Calculated properties

crystal & symmetry & method & result \\
\hline
CuI$_{6}$Zr & C2 & r²SCAN+rVV10 & m* of holes at 19° from the normal to (001) 1.9 m₀; hole mass 19° off the a-axis 3.1 m₀; m*$_{h}$,b 11 m₀ \\
GeIn$_{4}$S$_{8}$Sn & R3m & hybrid DFT (HSE06) & calculated band-gap energy 0.00 eV \\
CdCl$_{4}$Mn & R$\bar{3}$m & r²SCAN+U+rVV10 shifted to the HSE06 gap & RI at 589 nm (polarization ⊥ c) 1.88; n$_{c}$(589 nm) 1.83 \\
Br$_{12}$Cu$_{5}$Li & C2/m & r²SCAN+rVV10 & principal EFG component V$_{zz}$ at the Li site 0.145 ×10²¹ V/m²; quadrupole asymmetry parameter for lithium 0.01; magnitude of e²qQ/h at the Li site 0.140 MHz; highest Li NQR frequency 0.070 MHz \\
Br$_{10}$IrY$_{6}$ & P$\bar{1}$ & r²SCAN+rVV10 & electron band mass 8.50 m₀ \\
Ge$_{3}$IrSc$_{2}$ & Cm & DFT (r2SCAN) & free-carrier plasma frequency 3.26 eV; root-mean-square Fermi velocity 3.84 ×10⁵ m/s; ρλ 18.9 ×10⁻¹⁶ Ω m²; ħω_p,min 2.86 eV; highest plasma frequency ω$_{p}$ in any direction 3.76 eV; product of bulk resistivity and mean free path (ρ$_{0λ}$) along the optimal axis 14.8 ×10⁻¹⁶ Ω m² \\
Mg2Pd8P & P4/mmm & DFT (r2SCAN) & Pd 4d partial density of states at the Fermi level per eV per Pd atom 0.33; P 3p partial density of states at the Fermi level per eV per P atom 0.32 \\
La2MgHfO6 & P21/c & DFT (r2SCAN) & mean Bader charge on lanthanum atoms 2.13 e; mean Bader charge on magnesium atoms 1.76 e; mean Bader charge on hafnium atoms 2.63 e; mean Bader charge on oxygen atoms -1.44 e \\
Sr3Co2TiO9 & C2 & r²SCAN+U & nearest-neighbour Co–O distance 1.78 angstrom; nearest-neighbour Ti–O distance 1.85 angstrom; nearest-neighbour Sr–O distance 2.62 angstrom \\
C6H4BrCu2N5 & Cc & r²SCAN+rVV10 & E_above_hull 268 meV/atom; cohesive energy per atom 4.90 eV atom⁻¹; calculated density 2.91 g/cc \\
LuO$_{6}$Ra$_{2}$Ru & Fm$\bar{3}$m & DFT (r2SCAN) & electron band mass 0.87 m₀ \\
Nb$_{5}$Ta$_{2}$Ti & I4/mmm & DFT (r2SCAN) & principal EFG component V$_{zz}$ at the Ti site -0.11 ×10²¹ V/m²; quadrupole asymmetry parameter for titanium 0.00; magnitude of e²qQ/h at the Ti site 0.657 MHz; highest Ti NQR frequency 0.141 MHz; principal EFG component V$_{zz}$ at the Ta site 1.02 ×10²¹ V/m²; quadrupole asymmetry parameter for tantalum 0.00 \\
Mo$_{12}$NbV$_{6}$ & P$\bar{1}$ & DFT (r2SCAN) & mean Bader charge on niobium atoms 0.41 e; mean Bader charge on vanadium atoms 0.63 e; mean Bader charge on molybdenum atoms -0.35 e \\
In$_{4}$Pd$_{3}$Pt & R3 & DFT (r2SCAN) & Pd 4d partial density of states at the Fermi level per eV per Pd atom 0.17; Pt 5d partial density of states at the Fermi level per eV per Pt atom 0.24; In 5s partial density of states at the Fermi level per eV per In atom 0.086; In 5p partial density of states at the Fermi level per eV per In atom 0.28 \\
Al$_{2}$Pd$_{5}$Pu & I4/mmm & DFT (r2SCAN) & net spin moment 0.00 μB/atom \\
P$_{11}$Rb & P2$_{1}$/m & r²SCAN+rVV10 & principal EFG component V$_{zz}$ at the Rb site -3.93 ×10²¹ V/m²; quadrupole asymmetry parameter for rubidium 0.61; magnitude of e²qQ/h at the Rb site 12.7 MHz; highest Rb NQR frequency 6.73 MHz \\